Simulation summary

The (111) surface plane of ScPd6Cu (Fm-3m) was studied in the study of adsorption in BEEF-vdW (on RPBE's structures), where its BEEF-vdW ensemble uncertainty in the C adsorption energy equals 0.41 eV, its standard deviation σ_BEEF of the binding energy of adsorbed CH3 equals 0.14 eV and its standard deviation of E_ads(C) − E_ads(CH3) over the BEEF-vdW ensemble equals 0.39 eV.